Calculated properties

crystal	space group	functional	density of electronic states g(E) within roughly 0.4 eV on either side of the Fermi level [states/eV per atom]
tetragonal GaZnRu2	I4/mmm, No. 139	HISS	0.618